First-principles data

compound & case & functional & remark & free-surface segregation energy from an interstitial site in bulk Au (negative if bound) (solute at its most stable site on either fracture surface) [eV] \\
\hline
C at the Au Σ11 (113) symmetric tilt GB with [1-10] tilt axis (fcc) & one solute per 0.71 nm² of boundary area & r²SCAN & not checked against measurements & -1.23 \\